DFT results

PdSe2 (#15) was studied in DFT-r2SCAN, where its net magnetic moment μ equals 0.00 μ_B/atom.
Nb2HgTl4O8 (#12) was studied in DFT-HSE06, where its net magnetic moment μ equals 0.00 μ_B/atom.
Within DFT-r2SCAN, Ta2MgSe4 (#58) is found to have a net magnetic moment μ of 0.00 μ_B/atom.
Within r2SCAN+U+rVV10, Co3Si4O10Cl2 (#2) (remark: the magnetic order is undecided) is found to have a net magnetic moment μ of 0.47 μ_B/atom.
HfTiNb4S18 (Pm) was studied in vdW-DF-cx, where its net magnetic moment μ equals 0.00 μ_B/atom.
Within DFT-r2SCAN, NbZr2B6 (#191) is found to have a net magnetic moment μ of 0.00 μ_B/atom.
BiSnPt2 (#187) was studied in DFT-r2SCAN, where its net magnetic moment μ equals 0.00 μ_B/atom.
Ni10Ge3O16 (#166) was studied in r2SCAN+U (remark: the magnetic order is undecided), where its net magnetic moment μ equals 0.28 μ_B/atom.
NbTiBaKO6 (#160) was studied in DFT-r2SCAN, where its net magnetic moment μ equals 0.00 μ_B/atom.
Within r2SCAN+rVV10, Sc2NaPS2 (#164) is found to have a net magnetic moment μ of 0.00 μ_B/atom.
Ni2CuZn2Al10 (Amm2) was studied in DFT-PBEsol, where its net magnetic moment μ equals 0.00 μ_B/atom.
Pt3Mg2O8 (#160) was studied in DFT-r2SCAN, where its net magnetic moment μ equals 0.00 μ_B/atom.
Within DFT-r2SCAN, AlZrAs (#129) is found to have a net magnetic moment μ of 0.00 μ_B/atom.
Within DFT-r2SCAN, AlScO3 (#33) is found to have a net magnetic moment μ of 0.00 μ_B/atom.
M′-type TaSmO4 was studied in DFT-r2SCAN (remark: 4f moments left out), where its net magnetic moment μ equals 0.00 μ_B/atom.
TmBN2 (#166) was studied in DFT-r2SCAN (remark: 4f moments left out), where its net magnetic moment μ equals 0.00 μ_B/atom.
W6ZnO12 (#148) was studied in DFT-r2SCAN, where its net magnetic moment μ equals 0.00 μ_B/atom.
Eu2HoTaO6 (P21/c) was studied in DFT-r2SCAN (remark: 4f moments left out), where its net magnetic moment μ equals 0.00 μ_B/atom.
Ba2BiO2(AsO4) (Cmc21) was studied in DFT-HSE06, where its net magnetic moment μ equals 0.00 μ_B/atom.
RhCoFe2 (#123) was studied in DFT-r2SCAN, where its net magnetic moment μ equals 2.31 μ_B/atom.
Within r2SCAN+rVV10, SnCd5Cs2Se8 (#9) is found to have a net magnetic moment μ of 0.00 μ_B/atom.
Within DFT-r2SCAN, Os2BaSi2 (#70) is found to have a net magnetic moment μ of 0.00 μ_B/atom.
NiSeS (#87) was studied in r2SCAN+rVV10, where its net magnetic moment μ equals 0.00 μ_B/atom.
Within r2SCAN+rVV10, CHOF3 (#36) is found to have a net magnetic moment μ of 0.00 μ_B/atom.